{"formula": "Cu5Au2Zn5", "sg": "C2/m", "xc": "r²SCAN", "N_3d(EF) of Cu in states/(eV·Cu atom)": 0.079, "N_5d(EF) of Au in states/(eV·Au atom)": 0.061, "N_3d(EF) of Zn in states/(eV·Zn atom)": 0.006}
{"formula": "CaAg2Au4Sn", "sg": "R-3m", "xc": "r²SCAN", "N_3d(EF) of Ca in states/(eV·Ca atom)": 0.30, "N_4d(EF) of Ag in states/(eV·Ag atom)": 0.043, "N_5d(EF) of Au in states/(eV·Au atom)": 0.045, "N_5s(EF) of Sn in states/(eV·Sn atom)": 0.068, "N_5p(EF) of Sn in states/(eV·Sn atom)": 0.27}
{"formula": "Sr2Ir4InSn3", "sg": "P-4m2", "xc": "r²SCAN", "N_4d(EF) of Sr in states/(eV·Sr atom)": 0.32, "N_5d(EF) of Ir in states/(eV·Ir atom)": 0.42, "N_5s(EF) of In in states/(eV·In atom)": 0.072, "N_5p(EF) of In in states/(eV·In atom)": 0.37, "N_5s(EF) of Sn in states/(eV·Sn atom)": 0.063, "N_5p(EF) of Sn in states/(eV·Sn atom)": 0.31}
{"formula": "Ca2Au7Ge2", "sg": "C2/m", "xc": "r²SCAN", "N_3d(EF) of Ca in states/(eV·Ca atom)": 0.31, "N_5d(EF) of Au in states/(eV·Au atom)": 0.085, "N_4s(EF) of Ge in states/(eV·Ge atom)": 0.081, "N_4p(EF) of Ge in states/(eV·Ge atom)": 0.56}
{"formula": "Nb₃AlN", "sg": "Cmcm", "xc": "r²SCAN", "N_4d(EF) of Nb in states/(eV·Nb atom)": 0.70, "N_3p(EF) of Al in states/(eV·Al atom)": 0.12, "N_2p(EF) of N in states/(eV·N atom)": 0.10}
{"formula": "Ca₃NiPd", "sg": "P2₁/m", "xc": "r²SCAN", "N_3d(EF) of Ca in states/(eV·Ca atom)": 0.32, "N_3d(EF) of Ni in states/(eV·Ni atom)": 0.62, "N_4d(EF) of Pd in states/(eV·Pd atom)": 0.055}
{"formula": "RbB₆", "sg": "Pm-3m", "xc": "r²SCAN", "N_2p(EF) of B in states/(eV·B atom)": 0.21}
{"formula": "ordered BaSn₀.₅Ge₀.₅", "sg": "Amm2", "xc": "r²SCAN", "N_5d(EF) of Ba in states/(eV·Ba atom)": 0.29, "N_5s(EF) of Sn in states/(eV·Sn atom)": 0.021, "N_5p(EF) of Sn in states/(eV·Sn atom)": 0.11, "N_4s(EF) of Ge in states/(eV·Ge atom)": 0.022, "N_4p(EF) of Ge in states/(eV·Ge atom)": 0.14}
{"formula": "BaLaNi₄Si₂", "sg": "P-6m2", "xc": "r²SCAN", "N_5d(EF) of Ba in states/(eV·Ba atom)": 0.59, "N_5d(EF) of La in states/(eV·La atom)": 0.72, "N_4f(EF) of La in states/(eV·La atom)": 0.064, "N_3d(EF) of Ni in states/(eV·Ni atom)": 0.57, "N_3p(EF) of Si in states/(eV·Si atom)": 0.42}
{"formula": "La₅AgZn₄", "sg": "P4/mmm", "xc": "r²SCAN", "N_5d(EF) of La in states/(eV·La atom)": 1.37, "N_4f(EF) of La in states/(eV·La atom)": 0.13, "N_4d(EF) of Ag in states/(eV·Ag atom)": 0.072, "N_3d(EF) of Zn in states/(eV·Zn atom)": 0.019}
{"formula": "ordered Mg₀.₂Zn₀.₈Zr", "sg": "P4/mmm", "xc": "r²SCAN", "N_4d(EF) of Zr in states/(eV·Zr atom)": 0.35, "N_3d(EF) of Zn in states/(eV·Zn atom)": 0.005}
{"formula": "NbNi₂Ir", "sg": "Pmmn", "xc": "r²SCAN", "N_4d(EF) of Nb in states/(eV·Nb atom)": 0.41, "N_3d(EF) of Ni in states/(eV·Ni atom)": 0.33, "N_5d(EF) of Ir in states/(eV·Ir atom)": 0.34}